crystal & method & electron density of states mass [m_e] & effective density of conduction states at 300 K [per cm³] & distance to the next conduction band [eV] & hole mass [m_e] & hole density of states mass [m_e] & effective density of valence states at 300 K [per cm³] \\
\hline
mückeite (BiCuNiS$_3$) & DFT (r2SCAN) & 1.0 & 2.5e+19 & 0.18 & 1.4 & 2.8 & 1.2e+20 \\